Computed values

## In3GaP3As in R3m, +1% biaxial strain in the (0001) plane
GFN1-xTB (tight binding) results
energy relative to the unstrained cell: 1.820 meV/atom
mean in-plane stress, positive in tension: 1.118 GPa

## Pb2ZrHfO6 in P4mm
vdW-DF-C09 results
remark: without LO-TO splitting
top optical phonon: 799 cm⁻¹

## Sn2CSi5 in Cmm2, [010] axis strained by -2.25%, remaining dimensions unchanged
r²SCAN results
energy relative to the unstrained cell: 5.812 meV/atom
uniaxial stress, positive in tension: -4.051 GPa

## Cu2InGaO4 in P-3m1
r2SCAN+D3(BJ) results
lowest optical phonon at the zone centre (negative if imaginary): 43.08 cm⁻¹

## Co in Fm-3m, P = 5 GPa
GGA-PBEsol results
lattice constant a: 3.454 Å
density: 9.501 g/cm³
mean distance to the nearest neighbour: 2.442 Å
shortest distance from Co to its first shell of neighbours: 2.442 Å
longest distance from Co to its first shell of neighbours: 2.442 Å
change in volume: -1.876 %
observed: Co (α, fcc, Fm-3m) at ambient pressure: density 8.7 g/cm³ (high-temperature phase); Co (β, fcc, Fm-3m) at ambient pressure: a = 3.55 Å

## HfSi2 in Fddd
WC results
theoretical band gap: 0.00 eV
observed: HfSi2 (Cmcm): band gap 0 eV (metallic, no gap)

## Sr2NbTiO6 in P4/mmm
r²SCAN results
density of states within about 0.2 eV of the Fermi level: 0.217 states/eV per atom

## Co10NiCu in P3m1, biaxial ε_∥ = -1.6%, (0001) plane
EAM (force field) results
energy relative to the unstrained cell: 6.610 meV/atom
mean in-plane stress, positive in tension: -6.206 GPa

## K3MoI6 in Fm-3m
GGA-PBEsol results
remark: doubtful
mean electron mass: 1.23 electron masses

## SrCdPCl in Pmm2
GGA-PBE results
remark: doubtful
density of states within about 0.2 eV of the Fermi level: 0.061 states/eV per atom

## Sn2Ge2SSe3, sheet, +0.5% biaxial strain in its plane
rev-vdW-DF2 results
energy relative to the unstrained cell: 0.226 meV/atom
mean in-plane stress, positive in tension: 0.468 N/m

## NaLiTaVO6 in R3, (11-20) plane strained biaxially by +2.4%, remaining dimensions unchanged
DFT-LDA results
remark: doubtful
mean electron mass: 1.89 electron masses

## NaNbCl6, sheet
HSE06@PBE results
electron affinity: 4.64 eV

## ZnCo2Ge in Fm-3m
GGA-PBEsol results
density of states within about 0.2 eV of the Fermi level: 0.659 states/eV per atom
mean Fermi velocity: 2.563 10⁵ m/s
largest spin moment on one atom: 0.000 μB

## ZrSnO4 in Cmmm
GW (G₀W₀@LDA) results
theoretical smallest direct gap: 3.915 eV

## ordered PdSn0.5Ge0.5 in Pmn21
revPBE results
density of states within about 0.2 eV of the Fermi level: 0.251 states/eV per atom